Computed values

CuPtSn8 intermetallic (space group C222)
functional: PBEsol
K_0: 67 GPa

Cd2Mg2SSe3 (space group P3m1)
functional: PET-OMAD-S (machine-learned potential)
K_0: 51 GPa

ZrTiMo intermetallic (space group I4mm)
functional: MACE-MPA-0 (machine-learned potential)
K_0: 116 GPa

HfIn3N4 (space group Pm-3m)
functional: PET-OMAD-S (machine-learned potential)
K_0: 184 GPa

HfP2O6F2 (space group P-3m1)
functional: SevenNet-l3i5+D3(BJ) (machine-learned potential)
K_0: 37 GPa

scandium tungsten oxide ScWO4 (space group Cmmm)
functional: r²SCAN
K_0: 221 GPa

MgGa2GeN4 (space group I-42m)
functional: PET-MAD-S 1.6 (machine-learned potential)
K_0: 175 GPa

magnesium telluride MgTe (space group F-43m)
functional: AFQMC
K_0: 39 GPa

Ti4MoWAl6 (space group C2/m)
functional: N12
K_0: 133 GPa

barium scandium oxide BaSc2O2 (space group I4/mmm)
functional: HSE06
K_0: 42 GPa

rhodium nickel antimonide RhNiSb (space group P4/nmm)
functional: PET-OMat-S (machine-learned potential)
K_0: 161 GPa

ordered Cd0.4Zn0.6Te (space group I-4m2)
functional: PBEsol
K_0: 46 GPa

NbCo4Ga intermetallic (space group F-43m)
functional: r²SCAN
K_0: 240 GPa

strontium yttrium silver selenide Sr2YAgSe4 (space group P2/m)
functional: PBEsol
K_0: 56 GPa

HfAg intermetallic (space group P21/m)
functional: HSE06
K_0: 110 GPa

CdPbTeO6 (space group P312)
functional: BEEF-vdW
K_0: 90 GPa

palladium barium arsenide PdBaAs (space group P-6m2), cell parameters taken from LiBaAs
functional: LDA
K_0: 60 GPa

In2GaAlSb4 (space group Amm2)
functional: PET-OMat-S (machine-learned potential)
K_0: 41 GPa

TiNbGe2As2 (space group P4mm)
functional: SevenNet-0 (machine-learned potential)
K_0: 125 GPa

Ta2Nb (space group I4/mmm)
functional: PBEsol
K_0: 201 GPa

ordered InP0.2As0.8 (space group I-4m2)
functional: PET-OMAD-S (machine-learned potential)
K_0: 55 GPa

Sc2PdCu intermetallic (space group P4/mmm)
functional: MACE-MPA-0 (machine-learned potential)
K_0: 88 GPa

Hf3ZrC2S2 (space group P3m1)
functional: MACE-MPA-0 (machine-learned potential)
K_0: 177 GPa

cadmium mercury zinc selenide CdHgZn2Se4 (space group P3m1)
functional: Stillinger-Weber (force field)
K_0: 60 GPa